DFT results

[rev-vdW-DF2] Pt3Pd3Ge2Si (space group P-6): D(E) averaged from about 0.2 eV below to about 0.2 eV above EF = 0.201 states/eV per atom
[PBEsol] Cr4NbHf (space group F-43m, #216): cell volume per atom = 13.9 Å^3/atom
[r²SCAN+rVV10] V2HfSiC4 (space group P3m1, #156): cell volume per atom = 12.1 Å^3/atom
[optB86b-vdW] AgGeSiP3 (space group P1): D(E) averaged from about 0.4 eV below to about 0.4 eV above EF = 0.139 states/eV per atom